When orthorhombic Ni2CdB2 in Cmmm, orthorhombic is calculated with DFT (r2SCAN), the modulus of rigidity (G) is 76 GPa and the Young's modulus (Y) is 199 GPa.

When YIr2BeB in F222 is calculated with DFT (PBE), the modulus of rigidity (G) is 41.4 GPa and the Young's modulus (Y) is 114 GPa.

When orthorhombic Cs2PdO2 in Immm, orthorhombic is calculated with r2SCAN+rVV10, the modulus of rigidity (G) is 27 GPa and the Young's modulus (Y) is 72 GPa.

We ran DFT (r2SCAN) on Pt2BiSb in P-6m2 and found that its modulus of rigidity (G) is 30 GPa and its Young's modulus (Y) is 83 GPa.

When orthorhombic GdAu in Pnma, orthorhombic is calculated with DFT (r2SCAN), the modulus of rigidity (G) is 26 GPa and the Young's modulus (Y) is 70 GPa.

We ran r2SCAN+rVV10 on orthorhombic TlVO3 in Pbcm, orthorhombic and found that its modulus of rigidity (G) is 10 GPa and its Young's modulus (Y) is 27 GPa.

We ran r2SCAN+rVV10 on AuMo3S6 in P-6m2 and found that its modulus of rigidity (G) is 40 GPa and its Young's modulus (Y) is 100 GPa.

When monoclinic Na3TaO4 in P2/c, monoclinic is calculated with DFT (r2SCAN), the modulus of rigidity (G) is 52.5 GPa and the Young's modulus (Y) is 129 GPa.

We ran DFT (r2SCAN) on hexagonal CaCuP in P6_3/mmc, hexagonal and found that its modulus of rigidity (G) is 57 GPa and its Young's modulus (Y) is 139 GPa.

When hexagonal W3Ni3SiP2 in P-62m, hexagonal is calculated with DFT (r2SCAN), the modulus of rigidity (G) is 105.1 GPa and the Young's modulus (Y) is 279 GPa.

We ran DFT (r2SCAN) on tetragonal TaVOs in I4mm, tetragonal and found that its modulus of rigidity (G) is 120 GPa and its Young's modulus (Y) is 315 GPa.

We ran DFT (r2SCAN) on Ca2EuUN4 in I4/mmm and found that its modulus of rigidity (G) is 81 GPa and its Young's modulus (Y) is 200 GPa.

When D03 FeCo3 is calculated with DFT (r2SCAN), the modulus of rigidity (G) is 103 GPa and the Young's modulus (Y) is 264 GPa.

We ran DFT (r2SCAN) on NiAs-type RhBi in P63/mmc and found that its modulus of rigidity (G) is 46 GPa and its Young's modulus (Y) is 124 GPa.

We ran DFT (r2SCAN) on rhombohedral NaLuS2 in R-3m, rhombohedral and found that its modulus of rigidity (G) is 36.6 GPa and its Young's modulus (Y) is 89 GPa.

When orthorhombic BaCuZnAs2 in Cccm, orthorhombic is calculated with DFT (r2SCAN), the modulus of rigidity (G) is 25 GPa and the Young's modulus (Y) is 65 GPa.